First-principles data

Compound & Symmetry & observed & Theory & Result \\
\hline
Ag1 Ba1 Cu1 O4 & Amm2 & - & r2SCAN+rVV10 & ρ 5.51 g/cc; ΔE vs. competing phases 58 meV atom⁻¹; cohesive energy of the solid 4.23 eV atom⁻¹ \\
Be2 Ca1 Ge1 Si1 & I4mm & - & PBE & ρ 3.38 g/cc; ΔE vs. competing phases 36 meV atom⁻¹; cohesive energy of the solid 3.76 eV atom⁻¹; DOS(EF) 0.22 per eV per atom \\
CuIn2PN4 & I-4 & - & r2SCAN & ρ 6.41 g/cc; cohesive energy of the solid 4.07 eV atom⁻¹; DOS(EF) 0.022 per eV per atom \\
lanthanum cobaltate & C2/c & LaCoO3 (perovskite, R-3c): density = 7.3 g/cm³ (from unit-cell volume) & r2SCAN+U & ρ 7.12 g/cc \\
Re2 Si1 Ta1 & Fm-3m & - & r2SCAN & ρ 16.40 g/cc; ΔE vs. competing phases 161 meV atom⁻¹; cohesive energy of the solid 7.19 eV atom⁻¹; DOS(EF) 0.38 per eV per atom \\
Be3 Cu1 & R3m & - & PBE & ρ 4.29 g/cc; ΔE vs. competing phases -5 meV atom⁻¹; cohesive energy of the solid 3.79 eV atom⁻¹; DOS(EF) 0.11 per eV per atom \\
La1 O6 Sb1 Zr1 & P312 & - & PBE & ρ 5.57 g/cc; ΔE vs. competing phases 38 meV atom⁻¹; cohesive energy of the solid 6.20 eV atom⁻¹ \\
HfTiN2 & P4/nmm & - & r2SCAN & ρ 9.86 g/cc; cohesive energy of the solid 7.05 eV atom⁻¹; DOS(EF) 0.38 per eV per atom \\
arsenious oxide & P1 & As2O3 (amorphous): density = 3738 kg/m³ (298 K) & r2SCAN+D4 & ρ 3.94 g/cc \\
Ra2BaWO6 & R-3 & - & r2SCAN & ρ 8.23 g/cc; ΔE vs. competing phases -13 meV atom⁻¹; cohesive energy of the solid 5.85 eV atom⁻¹ \\
Cu3 O4 Pd1 & P2/m & - & r2SCAN & ρ 6.70 g/cc; ΔE vs. competing phases 3 meV atom⁻¹; cohesive energy of the solid 4.12 eV atom⁻¹; DOS(EF) 0.03 per eV per atom \\
elpasolite K2NaCoF6 & - & - & r2SCAN+rVV10 & ρ 3.49 g/cc; cohesive energy of the solid 4.16 eV atom⁻¹ \\
RbNiCl3 & P63/mmc & - & r2SCAN+U+rVV10 & ρ 3.44 g/cc; ΔE vs. competing phases -34 meV atom⁻¹ \\
At4 Ra1 Sr1 & Pm & - & r2SCAN & ρ 6.16 g/cc; ΔE vs. competing phases 30 meV atom⁻¹ \\
Fe1 La2 Sb6 Th1 & C2 & - & r2SCAN & ρ 7.42 g/cc; ΔE vs. competing phases 42 meV atom⁻¹; cohesive energy of the solid 4.23 eV atom⁻¹; DOS(EF) 0.29 per eV per atom \\
Ba2 Ni1 O6 Tc1 & Fm-3m & - & r2SCAN+U & ρ 6.75 g/cc; DOS(EF) 0.46 per eV per atom \\
ZrB2 & Pm-3m & ZrB2 (P6/mmm): density = 6.1 g/cm³ (pore-free); ZrB2 (hexagonal, P6/mmm): cohesive energy = 7.11 eV per atom (atomization energy from thermochemical data at 298 K) & r2SCAN & ρ 5.59 g/cc; ΔE vs. competing phases 1146 meV atom⁻¹; cohesive energy of the solid 5.94 eV atom⁻¹; DOS(EF) 0.41 per eV per atom \\
Ag2 Li10 O7 & I-4m2 & - & r2SCAN & ρ 3.71 g/cc \\
Ag1 Bi2 Cl3 O2 & P4/nmm & - & r2SCAN+rVV10 & ρ 7.16 g/cc; ΔE vs. competing phases 9 meV atom⁻¹; cohesive energy of the solid 3.52 eV atom⁻¹ \\
Co1 O2 Tl1 & I-42d & - & r2SCAN+rVV10 & ρ 8.05 g/cc; ΔE vs. competing phases 137 meV atom⁻¹; cohesive energy of the solid 4.25 eV atom⁻¹; DOS(EF) 0.05 per eV per atom \\
Ba3 O9 Ra1 Ta2 & P3 & - & PBEsol & ρ 7.67 g/cc \\
NaPbCl3 & Pnma & - & r2SCAN+rVV10 & ρ 4.62 g/cc; cohesive energy of the solid 3.34 eV atom⁻¹ \\
K1 Li1 O1 & Cmce & - & r2SCAN & ρ 2.36 g/cc; ΔE vs. competing phases 8 meV atom⁻¹; cohesive energy of the solid 3.32 eV atom⁻¹ \\
Ga1 Ni1 Ti1 & P-62m & - & PBE & ρ 6.98 g/cc; ΔE vs. competing phases -35 meV atom⁻¹; cohesive energy of the solid 4.77 eV atom⁻¹; DOS(EF) 0.75 per eV per atom \\